reaction CH2C(C)CH* → CH2CC* + CH* on Al/Cu-terminated η2-CuAl(001) (axes b < c < a) by r2SCAN+rVV10//rev-vdW-DF2 (remark: not checked against measurements) => energy change of the surface reaction, each species adsorbed on its own -0.28 eV
(2×1)-reconstructed Si0.5Ge0.5(100) surface with each dimer atom terminated by one hydrogen atom, etch step (*Si)GeH3 + *Ge-H → *Si + *Ge + GeH4(g) (GeH4 leaving, with a neighbour's H; once the site has reacted with 2 H2), Ge site with initial Ge-H bond lengths of 1.53, 1.53 and 1.54 Å and Ge-Si of 2.40 Å, cleavage of the 2.40 Å bond, 1.22 nm² surface cell by HSE06-D3(BJ)//r2SCAN+rVV10 with a ωB97M-V cluster correction (remark: not checked against measurements; may include the relief of strain in an etched pit; one random arrangement of the alloy) => E(adsorbed products) − E(reactants), before desorption 1.46 eV
amorphous GeSe2 network, reaction Ge-Se + HCl → Ge-Cl + H-Se of one molecule with one Ge-Se bond, one bond selected for low ETS, r = 2.44 Å, CN(attacked Ge) = 2 Se, CN(leaving Se) = 2 Ge, θ(Ge–Se–Ge) = 94° by r2SCAN on r2SCAN+rVV10 geometries (remark: the same calculation in r2SCAN+rVV10 missed its lab check on reaction energies; a learned potential made the glass; the attacked bond doesn't fully break) => reaction energy ΔE referenced to the isolated molecule and the bare glass, negative if favorable 0.15 eV
hydroxylated α-Al2O3(0001), with 15.3 bridging OH per nm², reaction O-H* + (O)2TaCl3* → (O)3TaCl2* + HCl (later ligand exchange; following O-H* + TaCl5 → O-TaCl4* + HCl and then O-H* + O-TaCl4* → (O)2TaCl3* + HCl; the grafted Ta is bonded to two O and one OH of the surface), 1.37 nm² cell by RPBE//r2SCAN+rVV10 (remark: not checked against measurements) => reaction energy to the separated products 0.71 eV, reaction energy to the bound products, pre-desorption 0.69 eV, gaseous product desorption energy 0.03 eV
reaction Ni(Cp)* → Ni* + (Cp)* on Al-terminated Ni2Al3(10-11) by r2SCAN+rVV10//rev-vdW-DF2 (remark: this method puts whole depositions too far uphill) => energy change of the surface reaction, each species adsorbed on its own 1.11 eV
decomposition of adsorbed SiCl3N(CH3)2 to adsorbed SiCl2N(CH3)2 and adsorbed Cl on silicon-terminated HfSi(210) (indexed with b < c < a) by RPBE//rev-vdW-DF2 (remark: not checked against measurements) => energy change of the surface reaction, each species adsorbed on its own -1.77 eV
step from cyclo[CCCH2CH2CCCH2CH2]* and O* (initial state) to cyclo[CCCH2CH2CCCH2CH]* and OH* (final state) on the Ir(100) facet by RPBE//rev-vdW-DF2 (remark: not checked against measurements) => energy change of the surface reaction, each species adsorbed on its own -0.16 eV
transfer of one hydrogen atom from CH3CH2I* to the surface, leaving CH3CHI*, on Rh(111) initially covered with 1.9 EtCp groups/nm², in-plane cell area 1.57 nm² by optB88-vdW//rev-vdW-DF2 (remark: not checked against measurements) => energy change of the surface reaction, each species adsorbed on its own 0.45 eV
reaction Ni(CH3N(CH3)CH2CHN(CH3)CH3)Cl2* → NiCl2* + CH3N(CH3)CH2CHN(CH3)CH3* on Ni/Si-terminated NiSi(010) (axes b < a < c) by RPBE//rev-vdW-DF2 (remark: this method puts whole depositions too far uphill; may include a sideways shift of the top layer, which this method favours) => energy change of the surface reaction, each species adsorbed on its own -1.00 eV
reaction H2* → 2 H* on Al/Ni-terminated NiAl(110) precovered with 14.9 H per nm², in-plane cell area 0.94 nm² by rev-vdW-DF2 (remark: not checked against measurements; the layer rearranges into a higher form than its reference, and a lower one may exist) => energy change of the surface reaction, each species adsorbed on its own -0.13 eV
otherwise clean (11-20)-oriented InN surface, reaction H* + H* → H2(g) (recombinative desorption) at two bonded surface atoms (In-H and N-H), A = 1.40 nm² per surface cell by RPBE//r2SCAN+rVV10 (remark: not checked against measurements) => reaction energy to the separated products 1.04 eV, E_rxn, adsorbed final state, no desorption 1.11 eV, product desorption energy -0.07 eV
reaction Zr(CH3CH(CH2)CH3)Cp2Cl* → Zr(CH3C(CH2)CH3)Cp2Cl* + H* on Al-terminated D023-ZrAl3(110) by RPBE//rev-vdW-DF2 (remark: this method puts whole depositions too far uphill) => energy change of the surface reaction, each species adsorbed on its own 0.37 eV
Ru(cyclo-CH2CHCHCHCHCH)(CO)3* → Ru(CO)3* + cyclo-CH2CHCHCHCHCH* on Ru(10-11) by optB88-vdW//rev-vdW-DF2 (remark: this method puts whole depositions too far uphill; an adsorbate's ring lies on the surface, and has nearly left its metal; a ligand is bound by another atom than usual) => energy change of the surface reaction, each species adsorbed on its own -0.18 eV
NH2/OH/NH-terminated a-Si2N2O (1.7, 3.4 and 3.4 groups/nm², respectively), etch step (*O)Si(OH)3 + H2O(g) + H2O(g) → *OH + H2O(g) + Si(OH)4(g) (H2O breaking the last Si-O back bond, with a second H2O as the proton's relay; once the site has reacted with 2 H2O), four-coordinate Si site, Si-O = 1.62/1.63/1.63/1.68 Å in the initial state, 1.68 Å bond dissociates, 1.18 nm² periodic cell by HSE06-D3(BJ)//r2SCAN+rVV10 (remark: not checked against measurements; its edge-sharing tetrahedra may be unusually reactive; one patch of a glass that a learned potential made; one site of one small amorphous model; the surface is metastable, as it has a lower form) => net energy change from isolated reactants to isolated products -0.91 eV, energy of the adsorbed products relative to the separated reactants -2.20 eV, total desorption energy of the two gaseous products 1.29 eV
β-Si3N4(0001) with 6.0 NH2 and 6.0 NH per nm², etch step (*N)2(*NH)Si(CH3) + HF(g) + H2O(g) → (*N)2SiF(CH3)···*NH2 + H2O(g) (HF adding across the Si-N back bond (to *NH), with H2O as the proton's relay), 1.50 nm² cell by HSE06-D3(BJ)//r2SCAN+rVV10 with a ωB97M-V cluster correction (remark: not checked against measurements) => net energy change from isolated reactants to isolated products 0.66 eV, energy of the adsorbed products relative to the separated reactants -0.02 eV
hydrogenated amorphous carbon (a-C:H) with 36% H (modelled as C96H54), reaction C=C + HBr → C(Br)-CH of one molecule with one C=C bond, mean over 3 typical bonds by rev-vdW-DF2 on r2SCAN+rVV10 geometries (remark: the same calculation in r2SCAN+rVV10 missed its lab check on reaction energies; the glass is a bond-switching model; many such bonds gave no path) => reaction energy ΔE referenced to the isolated molecule and the bare glass, negative if favorable 1.23 eV
reaction Co(acac)2* → Co(acac)* + acac* on Al/Co-terminated CoAl(110), acac: acetylacetonate by rev-vdW-DF2 (remark: this method puts whole depositions too far uphill; the program warned about an electronic state) => energy change of the surface reaction, each species adsorbed on its own -0.27 eV
decomposition of adsorbed Ta(CH3)2(NH3)Cl2 to adsorbed Ta(CH3)2(NH2)Cl2 and adsorbed H on the nitrogen-terminated (10-11) face of ε-TaN by r2SCAN+rVV10//rev-vdW-DF2 (remark: this method puts whole depositions too far uphill; a bond is so stretched that an adsorbate may be little more than its pieces) => energy change of the surface reaction, each species adsorbed on its own -1.44 eV
reaction Al(EtCp)Cl2* → Al(EtCp)Cl* + Cl* on Al/Ru-terminated RuAl(110) by r2SCAN+rVV10//rev-vdW-DF2 (remark: this method puts whole depositions too far uphill; an adsorbate's ring lies on the surface, and has nearly left its metal; the slab's lower magnetic state isn't used) => energy change of the surface reaction, each species adsorbed on its own 0.22 eV
bare Ti(0001) surface, reaction WF6 → WF5* + F* (dissociative adsorption), A = 1.19 nm² per surface cell by RPBE//r2SCAN+rVV10 (remark: not checked against measurements; its electronic state is in doubt; other bonds change too; r2SCAN+rVV10's magnetism here may be an artefact) => reaction energy with the separated reactants as the zero of energy, to the product -6.68 eV
amorphous Na2Si2O5 network, reaction Si-O + HF → Si-F + H-O of one molecule with one Si-O bond, for one representative 1.67 Å Si–O bond, attacked Si coordinated by 4 O, leaving O by 2 Si, Si–O–Si angle 128° by r2SCAN on r2SCAN+rVV10 geometries (remark: the same calculation in r2SCAN+rVV10 missed its lab check on reaction energies; a learned potential made the glass; other bonds change too; the search is unsure in glasses with a metal) => reaction energy ΔE referenced to the isolated molecule and the bare glass, negative if favorable -0.25 eV
cyclo[C(CH2CH3)(SiH2)CHCHCHCH]* → cyclo[C(CH2CH3)(SiH)CHCHCHCH]* + H* on Co/Si-terminated CoSi2(110) by optB88-vdW//rev-vdW-DF2 (remark: not checked against measurements) => energy change of the surface reaction, each species adsorbed on its own 0.07 eV
MgF2 surface with (110) orientation, ligand transfer F* + SiCl4 → Cl* + SiFCl3, which hands Cl to a top Mg atom (originally bonded to 5 F), surface area of 1.58 nm² per cell by RPBE//r2SCAN+rVV10 (remark: not checked against measurements; the ligand ends on another atom) => energy of the separated products relative to the most strongly bound state found 0.01 eV
SiBCN (amorphous, 8 at% H, model formula Si28B24N54C8H10), reaction B-N + CH3OH → B-OCH3 + H-N of one molecule with one B-N bond, on average for 3 bonds taken as representative by rev-vdW-DF2 on r2SCAN+rVV10 geometries (remark: the same calculation in r2SCAN+rVV10 missed its lab check on reaction energies; the glass is a bond-switching model; this glass's gap and easiest reactions may be those of defects; many such bonds gave no path; at some sites the attacked bond doesn't fully break) => reaction energy ΔE referenced to the isolated molecule and the bare glass, negative if favorable 0.04 eV
reaction Ti(N(CH3)2)2Cl2* → Ti(CH3NCH2)(N(CH3)2)Cl2* + H* on Si-terminated C49-TiSi2(021) (axes a < c < b) by r2SCAN+rVV10//rev-vdW-DF2 (remark: this method puts whole depositions too far uphill) => energy change of the surface reaction, each species adsorbed on its own -0.30 eV
otherwise Cl-covered Si(001)-2×1, reaction I* + H* → HI(g) (recombinative desorption) at the two atoms of one dimer (Si-I and Si-H), 2.36 nm² cell by HSE06-D3(BJ)//r2SCAN+rVV10 (remark: not checked against measurements) => reaction energy to the separated products 3.19 eV, reaction energy to the bound products, pre-desorption 2.30 eV, gaseous product desorption energy 0.89 eV
amorphous Zn2SiO4 network, reaction Si-O + H2 → Si-H + H-O of one molecule with one Si-O bond, one scissile bond (1.6 Å, chosen for a low TS), attacked Si center bound to 4 O, leaving-group O to 1 Si and 1 Zn at 109° to the scissile bond by r2SCAN on r2SCAN+rVV10 geometries (remark: the same calculation in r2SCAN+rVV10 missed its lab check on reaction energies; a learned potential made the glass; other bonds change too; the search is unsure in glasses with a metal; reducing the cations instead may be far more favourable) => reaction energy ΔE referenced to the isolated molecule and the bare glass, negative if favorable 0.56 eV
amorphous SiO2 with 1.4 free OH per nm², etch step (*O)2SiF2 + HF(g) + H2O(g) → (*O)SiF3 + *OH + H2O(g) (HF breaking the Si-O back bond, with H2O as the proton's relay; once the site has reacted with 1 HF), at the Si that starts bonded to F at 1.58, F at 1.58, O at 1.59 and O at 1.61 Å, whose 1.61 Å bond breaks, 1.45 nm² cell by RPBE//r2SCAN+rVV10 (remark: not checked against measurements; one patch of a glass that a learned potential made; one site of one small amorphous model; other bonds change too; the surface is metastable, as it has a lower form) => net energy change from isolated reactants to isolated products -0.67 eV, desorption energy of the gas-phase product 0.13 eV
cyclo[CH(SiCl3)CHCHCHCH]* -> (Cp)* + SiCl3* on Si/Ti-terminated Ti5Si3(0001) by rev-vdW-DF2 (remark: not checked against measurements; the program warned about an electronic state) => energy change of the surface reaction, each species adsorbed on its own -2.57 eV
the reaction MoCl4* + H* → MoCl3* + HCl* on Mo/Si-terminated tetragonal MoSi2(110) by r2SCAN+rVV10//rev-vdW-DF2 (remark: this method puts whole depositions too far uphill) => energy change of the surface reaction, each species adsorbed on its own 1.49 eV
the reaction SiBrCl* → SiCl* + Br* on Si-terminated ZrSi2(021) (axes c < a < b) by optB88-vdW//rev-vdW-DF2 (remark: not checked against measurements) => energy change of the surface reaction, each species adsorbed on its own -0.85 eV
the reaction MoBr4* + SiI3* → MoBr3* + SiBrI3* on Si-terminated Mo5Si3(110) by RPBE//rev-vdW-DF2 (remark: this method puts whole depositions too far uphill) => energy change of the surface reaction, each species adsorbed on its own -1.73 eV